At the r²SCAN+rVV10//rev-vdW-DF2 level, the conversion of adsorbed Mo(NH)Br to adsorbed Mo(HBr)N on Mo/N-terminated β-Mo2N(001) (remark: this method puts whole depositions too far uphill) shows a ΔE_r (each adsorbed species calculated separately) of 2.54 eV.
According to DLPNO-CCSD(T)/CBS//B3LYP-D4 plus ωB97M-V/SMD solvation, the aqueous reaction HF + Si(OH)3(OSi(OH)2(OSi(OH)3)) → Si(OH)4 + Si(OH)3(OSiF(OH)2) (in pure water, 1 M undissociated molecules, continuum solvation only) (remark: checked against only a few measurements; the continuum hydrates HF too weakly) has a ΔG of reaction (25 °C) of -30.9 kJ/mol.
According to r²SCAN+rVV10//rev-vdW-DF2, the elementary step SiCl2F* + * → SiCl2* + F* on NiSi2(111) with Si termination (remark: the same calculation in rev-vdW-DF2 missed its lab check) has an activation energy (E_a) relative to the adsorbed reactant state of 1.18 eV.
At the HSE06 on r²SCAN geometries level, a Zn atom (neighbours O at 1.97, 2.00, 2.10 and 2.18 Å; H at 1.70 Å; nearest metal In at 3.16 Å; 1.7 Å from the defect) at interstitial H (charge 0; as H on metal; nearest metals Zn at 1.7 Å, Zn at 2.0 Å, In at 2.9 Å, In at 3.0 Å and In at 3.2 Å) in amorphous oxide with a metal composition of In:Ga:Zn = 3:1:1 (remark: a learned potential made the glass; the structure isn't a minimum in HSE06; this form is never the stable one in HSE06) shows a s-like net spin within the atom's PAW radius of 0.006 electrons, a p contribution to the atom's net spin in its projector augmented-wave (PAW) sphere of 0.025 electrons and an atomic d spin population ρ_d within the PAW radius of 0.053 electrons.
According to ωB97M-V//ωB97X-D3(BJ), the polar dissociation of an isolated SOBr2 molecule to SOBr⁺ and Br⁻ by electron impact (remark: not checked against measurements) has a reaction threshold energy from thermochemistry at 0 K of 7.65 eV.
At the r²SCAN + spin-orbit coupling + Boltzmann transport with a constant mean free path level, monoclinic Ba2Mg3Si4 (C2/m) (crystal structure from r2SCAN, cell edges b, a, c in order of increasing length) (remark: the same calculation in r2SCAN missed its lab check; a component's sign depends on the scattering that is assumed) shows a low-field ordinary Hall constant at 295 K, averaged over field directions (positive if hole-like) of 3.68 ×10⁻¹⁰ m³/C.
According to HSE06-D3(BJ)//r²SCAN+rVV10, the reaction O-Ta(NMe2)4* + H2O → O-Ta(NMe2)3(OH)* + HNMe2 (co-reactant's ligand exchange; following O-H* + Ta(NMe2)5 → O-Ta(NMe2)4* + HNMe2; the grafted Ta is bonded to two O of the surface) on a-InGaZnO4 with 6.9 OH/nm² (1.16 nm² surface cell) (remark: r2SCAN+rVV10 missed its lab check on barriers; a higher saddle may lie on the way; a lower path may exist; one patch of a glass that a learned potential made; the barrier may be largely the molecule's release from another site) has a forward reaction barrier from the adsorbed state of 1.51 eV, a TS energy vs. separated reactants of 0.64 eV and a reverse activation energy from the adsorbed products of 1.57 eV.
At the PBEsol level, the Σ29 (520)[001] symmetric tilt grain boundary in CsCl-type RuAl (remark: not checked against measurements; a lower structure may exist) shows a work of separation of 3.95 J m-2.
At the r2SCAN level, interstitial arsenic (As_i) diffusion in α-CaF2 (path: the lowest for long-range travel within one plane, charge -1) (remark: a rival form or path lies close; not checked against measurements) shows a migration volume ΔV_m = ∂E_m/∂P of 1.0 Å^3, a lowest slope of migration energy vs. tensile biaxial strain in the (001) plane among hop orientations of -41 meV/%, a maximum ∂E_m/∂ε_biax over orientations, (001) plane, tensile strain positive of 33 meV/%, a min. dE_m/dε over orientations (uniaxial stress ∥ [110], tensile ε > 0) of -77 meV/% and a maximum strain derivative of the migration barrier over orientations, uniaxial stress along [110] (tensile strain positive) of 68 meV/%.
According to HSE06, C_i–Ga_Si in diamond cubic Si (Fd-3m) (charge 0, spin 1/2, about C2v symmetry, nucleus: Si with 4 Si at 2.33 to 2.36 Å, 3.23 Å from the atom with the most spin, mean of 4 alike) (remark: the isotropic part lacks core polarization) has a weakest principal silicon-29 hyperfine coupling of -31.3 MHz, an intermediate-magnitude principal value of the ²⁹Si hyperfine tensor of -32.3 MHz and a silicon-29 hyperfine interaction along the principal axis of strongest coupling of -44.1 MHz.
At the HSE06-D3(BJ)//r²SCAN+rVV10 level, the reaction C5H15N2OSi* + H* → C5H16N2OSi at a full inhibitor layer of tris(dimethylamino)(methyl)silane (bound by SiMe(NMe2)3 + H* → SiC5H15N2* + C2H7N; 1.4 per nm²) on amorphous SiO2 with 4.1 OH per nm² (1.45 nm² cell) (remark: r2SCAN+rVV10 missed its lab check on layers' densities and losses; one patch of a glass that a learned potential made; the slab has a lower form) shows a reaction energy after desorption of the gaseous product of 5.11 eV.
According to r²SCAN ΔSCF on r²SCAN+rVV10 geometries, an O atom (in ClMoO; bonded to Mo, and to Ru of the surface) of reacted MoOCl4 (split into ClMoO (on Ru) and 3 × Cl (on Ru)) on adsorbate-free Ru (0001) facet (coverage 0.99 × 10¹⁴ cm⁻²) (remark: its lab check passed, but had no case like this; other products may be lower) has an E_B(O 1s) (E_F = 0, calibrated to one experimental line) of 529.77 eV.